compound  symmetry  method  remark  result
BiAg5Se4  No. 71  HSE06 + spin-orbit coupling  -  undoped Seebeck coefficient (c, 300 K) 702 μV/K; undoped Seebeck coefficient (c, 600 K) 107 μV/K; undoped Seebeck coefficient (c, 900 K) -117 μV/K
Zn2Si2As3P  C2  r2SCAN + spin-orbit coupling  -  undoped Seebeck coefficient (900 K) -62 μV/K
BiSb3Te6  R-3m  r2SCAN + spin-orbit coupling  The undoped crystal's own electrons and holes change the coefficient by 10 μV/K or more up to 10¹⁸ per cm³ at 300 K, up to 10¹⁹ at 600 K and up to 10²⁰ at 900 K, and the second set's often at heavier doping and lower temperature too. Those values hang on the gap, and on giving electrons and holes the same relaxation time. r2SCAN usually makes a gap too narrow. HSE06 gives these bands a gap of 0.14 eV  undoped Seebeck coefficient (300 K) 88 μV/K; undoped Seebeck coefficient (600 K) 59 μV/K; undoped Seebeck coefficient (900 K) 42 μV/K
ordered Sb2Se1.5S1.5  No. 11  HSE06 + spin-orbit coupling  -  undoped Seebeck coefficient (900 K) -544 μV/K